At the DFT-r2SCAN level, a neutral Ni vacancy defect (site 4 of 5) in Mn2FePdNi8 intermetallic in Amm2 (24-atom simulation cell) shows an electronic DOS in a window of about ±0.4 eV centered on the Fermi energy of 0.623 states/eV per atom, a spin polarization around the Fermi energy of -46.58 %, a total magnetic moment per cell of 31.77 μB and a largest single-site spin moment (m_max) of 3.763 μB. At the HSE03 level, CaLaAuCu intermetallic in F-43m shows an electronic DOS in a window of about ±0.4 eV centered on the Fermi energy of 0.595 states/eV per atom. At the SOGGA level, Te substituting for Cl in Rb2NbCl6 in Fm-3m (1 in 24) shows an electronic DOS in a window of about ±0.4 eV centered on the Fermi energy of 0.697 states/eV per atom. According to DFT-r2SCAN, IrCu2Al4 intermetallic in Cmmm has an electronic DOS in a window of about ±0.4 eV centered on the Fermi energy of 0.203 states/eV per atom. At the DFT-r2SCAN level, a neutral W vacancy defect in cobalt nickel tungsten phosphide CoNiW2P4 in P-3m1 (32-atom simulation cell) shows an electronic DOS in a window of about ±0.4 eV centered on the Fermi energy of 0.326 states/eV per atom. According to rev-vdW-DF2, Pb substituting for As (site 2 of 3) in Sr2PtCu3As4 in P-4m2 (25% Pb) has an electronic DOS in a window of about ±0.4 eV centered on the Fermi energy of 0.346 states/eV per atom. According to DFT-r2SCAN, FeMn2GeN in I4/mcm (remark: doubtful: it relaxed to a cell whose proportions differ from the given one's by over 8%) has an electronic DOS in a window of about ±0.4 eV centered on the Fermi energy of 0.588 states/eV per atom, a spin polarization around the Fermi energy of -61.31 % and a largest single-site spin moment (m_max) of 3.287 μB. According to optB86b-vdW, the neutral Ti self-interstitial in TiAl7 intermetallic in C2/m (32-atom simulation cell) has an electronic DOS in a window of about ±0.4 eV centered on the Fermi energy of 0.504 states/eV per atom. At the r2SCAN+D3(BJ) level, a Ge atom occupying a Se lattice site in 1T-vanadium diselenide (site fraction 1/18) shows an electronic DOS in a window of about ±0.4 eV centered on the Fermi energy of 0.580 states/eV per atom, a spin polarization around the Fermi energy of 61.54 %, a total magnetic moment per cell of 11.39 μB and a largest single-site spin moment (m_max) of 1.539 μB. According to DFT-HSE06, a neutral Li interstitial in In3Al2N3As2 in Cm (30-atom cell) has an electronic DOS in a window of about ±0.4 eV centered on the Fermi energy of 0.089 states/eV per atom. At the HSEsol level, BaCu2Al3 intermetallic in Cmcm shows an electronic DOS in a window of about ±0.4 eV centered on the Fermi energy of 0.222 states/eV per atom. At the OFR2 level, a Sn atom occupying a P lattice site in NbBaP2O8 in P-3m1 (site fraction 1/6) shows an electronic DOS in a window of about ±0.4 eV centered on the Fermi energy of 0.009 states/eV per atom. At the HISS level, Se substituting for P in V3P in Pm-3n (1 in 8) shows an electronic DOS in a window of about ±0.4 eV centered on the Fermi energy of 0.277 states/eV per atom. According to DFT-PBEsol, a neutral W-on-Rh antisite (site 1 of 2) in MgWRh6 in P4/mmm (32-atom cell) has an electronic DOS in a window of about ±0.4 eV centered on the Fermi energy of 0.817 states/eV per atom. According to r2SCAN+rVV10, CaMg11Pd intermetallic in C2/m has an electronic DOS in a window of about ±0.4 eV centered on the Fermi energy of 0.453 states/eV per atom. According to DFT-r2SCAN, Mn substituting for Mo (next to 8 Mo) in NbMo3 in Fm-3m (4.17% Mn) has an electronic DOS in a window of about ±0.4 eV centered on the Fermi energy of 0.526 states/eV per atom. According to DFT-PBEsol, a Sb atom occupying a Ge lattice site in GeSi6C in Amm2 (site fraction 1/4) has an electronic DOS in a window of about ±0.4 eV centered on the Fermi energy of 0.154 states/eV per atom. At the r2SCAN+SOC level, the calcium hafnium niobium nitride Ca4HfNb3N8 in R-3m shows an electronic DOS in a window of about ±0.4 eV centered on the Fermi energy of 0.295 states/eV per atom. According to r2SCAN+rVV10, Nb substituting for Ti in TiVFeCo in F-43m (1 in 8) (remark: doubtful) has an electronic DOS in a window of about ±0.4 eV centered on the Fermi energy of 0.764 states/eV per atom, a spin polarization around the Fermi energy of 57.90 %, a total magnetic moment per cell of 15.51 μB and a largest single-site spin moment (m_max) of 1.641 μB. According to WC, WRh3 intermetallic in P6_3/mmc has an electronic DOS in a window of about ±0.4 eV centered on the Fermi energy of 0.715 states/eV per atom. According to DFT-HSE06, the calcium platinum zinc silicide CaPt2ZnSi in P4/nmm has an electronic DOS in a window of about ±0.4 eV centered on the Fermi energy of 0.381 states/eV per atom. At the DFT-PBEsol level, UB2C in Pmma shows an electronic DOS in a window of about ±0.4 eV centered on the Fermi energy of 0.992 states/eV per atom. At the r2SCAN+SOC level, Ag substituting for Ir in Mg2Ir2Si in C2/m (1 in 12) shows an electronic DOS in a window of about ±0.4 eV centered on the Fermi energy of 0.357 states/eV per atom. At the DFT-HSE06 level, a neutral Pd vacancy defect (site 1 of 3) in Yb3Pd4 intermetallic in R-3 (28-atom simulation cell) (remark: doubtful: the average over energy may be far from the value at the Fermi level itself, and can even change the other way) shows an electronic DOS in a window of about ±0.4 eV centered on the Fermi energy of 0.564 states/eV per atom. At the DFT-PBEsol level, MgPd5 in R32 shows an electronic DOS in a window of about ±0.4 eV centered on the Fermi energy of 1.264 states/eV per atom. According to HISS, Ta3W4Mo in R3 has an electronic DOS in a window of about ±0.4 eV centered on the Fermi energy of 0.605 states/eV per atom. At the DFT-HSE06 level, an In atom occupying a Mg lattice site in BaCa2Mg intermetallic in P4/mmm (site fraction 1/8) shows an electronic DOS in a window of about ±0.4 eV centered on the Fermi energy of 0.969 states/eV per atom. At the BEEF-vdW level, a Zn atom occupying an In lattice site in scandium indium aluminum carbide Sc2InAlC in P4/mmm (25% Zn substitution) shows an electronic DOS in a window of about ±0.4 eV centered on the Fermi energy of 0.369 states/eV per atom. At the DFT-r2SCAN level, a vanadium atom occupying a Pt lattice site in L12-ordered PtFe3 (site fraction 1/8) (remark: doubtful) shows an electronic DOS in a window of about ±0.4 eV centered on the Fermi energy of 0.888 states/eV per atom, a spin polarization around the Fermi energy of -68.67 %, a total magnetic moment per cell of 70.24 μB and a largest single-site spin moment (m_max) of 3.062 μB. At the DFT-r2SCAN level, an Al atom occupying a Mg lattice site in magnesium nickel phosphide MgNiP in P4/nmm (site fraction 1/16) shows an electronic DOS in a window of about ±0.4 eV centered on the Fermi energy of 0.506 states/eV per atom. At the DFT-HSE06 level, a Sn atom occupying a Ga lattice site (10-fold site) in Sr2Ga3 intermetallic in Fdd2 (site fraction 1/18) shows an electronic DOS in a window of about ±0.4 eV centered on the Fermi energy of 0.386 states/eV per atom. According to DFT-HSE06, Ta2RhAl3 in P63/mmc has an electronic DOS in a window of about ±0.4 eV centered on the Fermi energy of 0.458 states/eV per atom.